Computed values

r²SCAN predicts that AlPd<sub>12</sub>Sb<sub>3</sub> [P4/mmm, #123] has a 5p orbital population per Sb atom (occupied states) of 3.0 and a normalized first moment of the occupied Sb 5p projected density of states about E<sub>F</sub> of -5.12 eV. r2SCAN+rVV10 predicts that Bi<sub>4</sub>PdPt [P2<sub>1</sub>/c, #14] (remark: metallic, and in good metals electrons carry most of the heat) has a Pugh's ductility index (B/G) of 3.47, a longitudinal sound velocity of 3.18 km/s, a transverse speed of sound of 1.45 km/s, an average sound velocity of 1.63 km/s, a T<sub>D</sub> of 165 K and a minimum lattice contribution to the thermal conductivity of 0.39 W/m·K. r²SCAN predicts that GaMoTiV [F-43m, #216] has an absorptive part of the interband relative permittivity at 3 eV of 27 and an absorptive part of the interband relative permittivity at 5 eV of 12. r2SCAN + spin-orbit coupling gives Cs2Cd(SeO3)2 [R-3m] a spin splitting ΔE<sub>VB</sub> of 0.00 meV, a valence-band spin-splitting coefficient α of 0.00 eV Å, a spin-splitting energy ΔE (CB) of 0.00 meV and a CB spin-splitting coefficient α of 0.00 eV Å. r²SCAN predicts that Ge<sub>3</sub>La<sub>2</sub>Pt<sub>4</sub>Si [P-4m2, #115] has an unscreened Drude plasma energy of 4.49 eV, a lowest principal unscreened plasma frequency of 2.56 eV, a ħω of the lowest plasmon of 13.21 eV, a localised surface plasmon Q factor (−ε<sub>1</sub>/ε<sub>2</sub>) for 633 nm light of 0.16, a solar absorptance of an opaque sample of 44 % and a visible transmittance T<sub>vis</sub> at a film thickness of 10 nm of 38 %. r2SCAN+rVV10 gives Br<sub>6</sub>Fr<sub>2</sub>Pa [Fm-3m, #225] a Pa magnetic moment of 0.96 Bohr magnetons. r2SCAN+rVV10 gives RbVS2 [C2/c] a cell volume per atom of 27.2 A^3/atom. r²SCAN gives Al<sub>7</sub>C<sub>3</sub>Ce<sub>4</sub>Mo<sub>4</sub> [P-1, #2] a 5d orbital population per Ce atom (occupied states) of 2.5, a normalized first moment of the occupied Ce 5d projected density of states about E<sub>F</sub> of -2.38 eV, a 4f orbital population per Ce atom (occupied states) of 1.0, a normalized first moment of the occupied Ce 4f projected density of states about E<sub>F</sub> of -0.52 eV, a 4d orbital population per Mo atom (occupied states) of 5.1 and a normalized first moment of the occupied Mo 4d projected density of states about E<sub>F</sub> of -2.93 eV. r2SCAN shifted to the HSE06 gap gives Ba<sub>3</sub>O<sub>13</sub>P<sub>4</sub> [P-1, #2] a refractive index at 589 nm in a direction 20° from the b axis of 1.64, a refractive index (589 nm, 18° from c) of 1.64 and a n (λ = 589 nm, E at 20° to a) of 1.65. r2SCAN+rVV10 gives GeKLaSe<sub>4</sub> [P2<sub>1</sub>, #4] an energy offset between the first and second valence bands of 0.22 eV. r2SCAN+rVV10 gives Ta<sub>2</sub>Te<sub>6</sub>Ti [C2/m, #12] a cell volume per atom of 27.8 A^3/atom. r²SCAN gives ClH<sub>3</sub>Ra<sub>2</sub> [P-3m1, #164] a cell volume per atom of 22.8 A^3/atom. r²SCAN gives Y5Ir [C2/m] an E<sub>form</sub> of -0.30 eV per atom. r²SCAN predicts that AuPd<sub>2</sub>Y<sub>3</sub> [Cmmm, #65] has a worst-axis resistivity scaling figure of merit ρ<sub>0</sub> × λ of 11.3 ×10⁻¹⁶ Ω m². r²SCAN predicts that GaNi<sub>3</sub>Si<sub>4</sub>Y<sub>2</sub> [P-4m2, #115] has a mean atoms-in-molecules (AIM) basin volume for Y of 14.4 Å3, a mean atoms-in-molecules (AIM) basin volume for Ni of 15.0 Å3, a mean atoms-in-molecules (AIM) basin volume for Ga of 15.0 Å3 and a mean atoms-in-molecules (AIM) basin volume for Si of 15.8 Å3. HSE06 predicts that F<sub>9</sub>Mn<sub>2</sub>NiTl<sub>3</sub> [P-3m1, #164] has a largest absolute integrated magnetization in any Mn atomic sphere of 4.26 Bohr magnetons and a largest absolute integrated magnetization in any Ni atomic sphere of 1.75 Bohr magnetons.